single Hf atom adsorbed on Pd(111); transition-state theory on r2SCAN+rVV10 with PBEsol's prefactor (remark: this method missed its lab check on barriers; the slab's magnetism may be an artefact; only a scale, as the barrier is under 3 kT); k_hop per path along the easiest direction (T = 250 °C) 2.2e+11 s⁻¹; k_hop per path along the easiest direction (T = 400 °C) 3.6e+11 s⁻¹
a single Cl adatom on Ta(100); transition-state theory on RPBE with r2SCAN+rVV10's prefactor (remark: the same calculation in r2SCAN+rVV10 missed its lab check on barriers); k_hop per path along the easiest direction (T = 25 °C) 4.7e+10 s⁻¹; k_hop per path along the easiest direction (T = 100 °C) 1.2e+11 s⁻¹
lone Ir adatom on 3% biaxially compressed Al(111); transition-state theory on r2SCAN+rVV10 (remark: not checked against measurements; the prefactor is assumed, and may be tenfold off); k_hop per path along the easiest direction (T = 25 °C) 3e+08 s⁻¹; k_hop per path along the easiest direction (T = 100 °C) 2.8e+09 s⁻¹; k_hop per path along the easiest direction (T = 250 °C) 3.8e+10 s⁻¹; k_hop per path along the easiest direction (T = 400 °C) 1.7e+11 s⁻¹
a single Cl adatom on Mo(211); transition-state theory on RPBE with r2SCAN+rVV10's prefactor (remark: the same calculation in r2SCAN+rVV10 missed its lab check on barriers); k_hop per path along the easiest direction (T = 25 °C) 1.8e+06 s⁻¹; k_hop per path along the easiest direction (T = 100 °C) 3.6e+07 s⁻¹; k_hop per path along the easiest direction (T = 250 °C) 1.1e+09 s⁻¹; k_hop per path along the easiest direction (T = 400 °C) 7e+09 s⁻¹